| Crystal | Symmetry | System | Theory | Result |
|---|---|---|---|---|
| trigonal Cs4HgC16 | P-3m1 | wavelength: 633, thickness: 10 | DFT-PBEsol | least plasma energy over polarisations 0.64 eV; ratio of the second-greatest to the greatest of the three principal plasma energies 1; width of the clear window above the lowest plasmon 0.11 eV; reflectance at 633 nm 39 %; plasmonic quality −ε1/ε2 at 633 nm 0.34; lightness L* 44 |
| orthorhombic BiReO4 | Cmcm | - | DFT-r2SCAN | least plasma energy over polarisations 0.63 eV; share of sunlight that a flat surface absorbs 52 %; transmittance of daylight through a film 200 nm thick 0.0 % |
| ScNbOs2 | Fm-3m | wavelength: 633, thickness: 10 | DFT-r2SCAN | least plasma energy over polarisations 3.15 eV; reflectance at 633 nm 53 %; plasmonic quality −ε1/ε2 at 633 nm 0.00; lightness L* 81; redness a* -4; yellowness b* -1 |
| Li2Mg5Hf10N16 | R-3m | wavelength: 633, thickness: 10 | DFT-r2SCAN | least plasma energy over polarisations 0.21 eV; ratio of the second-greatest to the greatest of the three principal plasma energies 1; width of the clear window above the lowest plasmon 0.00 eV; reflectance at 633 nm 44 %; plasmonic quality −ε1/ε2 at 633 nm 0.97; lightness L* 62 |
| NaLi3Au2In2 | P-4m2 | wavelength: 633, thickness: 10 | DFT-PBEsol | least plasma energy over polarisations 6.40 eV; width of the clear window above the lowest plasmon 0.00 eV; reflectance at 633 nm 86 %; plasmonic quality −ε1/ε2 at 633 nm 3.51; lightness L* 90; redness a* -10 |
| orthorhombic Hg3I | Cmmm | - | r²SCAN+rVV10 | least plasma energy over polarisations 1.66 eV; share of sunlight that a flat surface absorbs 54 %; plasmonic quality −ε1/ε2 at 633 nm 0.00; reflectance at 633 nm 48 %; transmittance of daylight through a film 10 nm thick 23 %; contrast of the reflectance between polarisations at 633 nm 13 points |
| rhombohedral MgPt4Al4 | R-3m | wavelength: 633, thickness: 10 | DFT-PBE | least plasma energy over polarisations 4.75 eV; reflectance at 633 nm 66 %; plasmonic quality −ε1/ε2 at 633 nm 0.86; lightness L* 79; redness a* 4; yellowness b* 11 |
| tetragonal Cu3S2 | P-421m | wavelength: 633, thickness: 200 | DFT-r2SCAN | least plasma energy over polarisations 1.89 eV; ratio of the second-greatest to the greatest of the three principal plasma energies 0.97; reflectance at 633 nm 16 %; plasmonic quality −ε1/ε2 at 633 nm 0.00; lightness L* 47; redness a* 4 |